| crystal | symmetry | functional | remark | result |
|---|---|---|---|---|
| orthorhombic ScAlO3 (100) deposited on cubic GaAs (110) | - | r²SCAN+rVV10 with HSE06 band edges | - | valence band offset of ScAlO3 with respect to GaAs -3.63 eV; conduction band offset of ScAlO3 with respect to GaAs 1.60 eV |
| cubic PbS (100) deposited on cubic RbH (100), coincidence cell 2 | - | r²SCAN+rVV10 with HSE06 band edges | - | valence band offset of PbS with respect to RbH 0.738 eV; conduction band offset of PbS with respect to RbH -2.72 eV |
| BeSr2Si2O7 | C2/c, monoclinic | PBE0 | - | PBE0 band gap 7.16 eV |
| SbTa electrode on amorphous ZrO2 | - | r²SCAN | a learned potential made the glass | separated-electrode WF 4.43 eV; unrelaxed interfacial separation energy per unit area 0.454 J/m² |